Computed values

HSE06 on r²SCAN geometries predicts that InGaZnO4 in the R3m structure with 11.1% V occupancy of the In positions (dopant density 1.4×10²¹ cm⁻³) (host crystal with unmixed Ga and Zn layers at its undoped r2SCAN lattice constants, regularly spaced neutral dopants on sites with mirror symmetry only, without spin-orbit effects) (remark: not checked against measurements; another form is close in energy, and other methods may prefer it; the relaxation didn't fully converge) has an average energy of the lowest majority-spin V d-like level in the conduction band referenced to the VBM of 4.39 eV, a lower band edge of the lowest majority-channel V d resonance in the conduction band with respect to the VBM of 4.36 eV, a top of the lowest majority-spin V d level in the conduction band above the valence band edge of 4.42 eV, an occupancy f of the lowest V-d level in the CB (majority spin) of 0.0 % and a V-projected weight of the lowest spin-majority V d state in the conduction band of 86 %.